When WS2 (P63/mmc) (-2% biaxial strain in the (0001) plane) is calculated with GW (G0W0 from PBE), the calculated energy band gap is 1.30 eV. In experiments on unstrained WS2 (2H, P63/mmc), the band gap is 1.3 eV (bulk).